Formula & Space group & System & Functional & Remark & Valence band maximum below the vacuum level [eV] & expt. \\
\hline
wurtzite HgS(11$\bar{2}$0) & P6$_3$mc, no. 186 & thickness t = 10.4 Å & HSE06 & doubtful: the cells may differ in a second way, such as a distortion that only some of them made, so their differences needn't come from the stated change & 5.95 & HgS (phase not stated): ionisation energy = 5.9 eV (photoelectric threshold) \\
MoS$_3$TeW & Pm, no. 6 & sheet, 1L & rev-vdW-DF2 & doubtful & 6.14 & - \\